DFT results

a collision-limit estimate on CCSD(T)//PBE0-D3(BJ) run on gas-phase reaction Si(NH2)4 → Si(NH2)3 + NH2 (remark: not checked against measurements) finished: log10 of an upper bound on the high-pressure rate constant in s⁻¹ (200 °C) = -32.6, log10 of an upper bound on the high-pressure rate constant in s⁻¹ (300 °C) = -23.5, log10 of an upper bound on the high-pressure rate constant in s⁻¹ (400 °C) = -17.1
a collision-limit estimate on ωB97M-V//PBE0-D3(BJ) run on gas-phase reaction HfF4(NH3) → HfF4 + NH3 (remark: not checked against measurements) finished: log10 of an upper bound on the high-pressure rate constant in s⁻¹ (200 °C) = 5.7, log10 of an upper bound on the high-pressure rate constant in s⁻¹ (300 °C) = 7.6, log10 of an upper bound on the high-pressure rate constant in s⁻¹ (400 °C) = 8.9
a collision-limit estimate on ωB97M(2)//PBE0-D3(BJ) run on gas-phase reaction Sn(NMe2)(OiPr)3 → Sn(NMe2)(OiPr)2 + OiPr (remark: not checked against measurements) finished: log10 of an upper bound on the high-pressure rate constant in s⁻¹ (200 °C) = -14.4, log10 of an upper bound on the high-pressure rate constant in s⁻¹ (300 °C) = -8.1, log10 of an upper bound on the high-pressure rate constant in s⁻¹ (400 °C) = -3.7
a collision-limit estimate on r2SCAN-D4//PBE0-D3(BJ) run on gas-phase reaction Co(CO)2(NO)(NMe3) → Co(CO)2(NO) + NMe3 (remark: not checked against measurements; the program warned about an electronic state) finished: log10 of an upper bound on the high-pressure rate constant in s⁻¹ (200 °C) = 5.3, log10 of an upper bound on the high-pressure rate constant in s⁻¹ (300 °C) = 7.7, log10 of an upper bound on the high-pressure rate constant in s⁻¹ (400 °C) = 9.4